Q: What does PBEsol on r²SCAN+rVV10 geometries give for a wurtzite AlN(0001) capacitor with short-circuited Pt(111) electrodes (8-cation-plane slab, fcc Pt epitaxially strained to the slab, atomically abrupt contacts, no domain walls) (remark: the same calculation in HSE06 missed its lab check; an electrode reconstructed)?
A: The Φn (P pointing away from the interface) is 2.98 eV, the n-type SBH (polarization into the interface) is 2.95 eV, the hole SBH at the interface on the tail side of the polarization vector is 1.24 eV and the hole Schottky barrier height with polarization pointing toward the interface is 1.27 eV.